W2Co (space group I4/mcm) was studied in DFT-PBEsol, where its density of electronic states g(E) within roughly 0.2 eV on either side of the Fermi level equals 0.849 states/eV per atom. Within r2SCAN+rVV10, the (10-11) surface of RuPt2Al4 (space group R-3m) (10.8 Å film) is found to have a density of electronic states g(E) within roughly 0.2 eV on either side of the Fermi level of 0.376 states/eV per atom.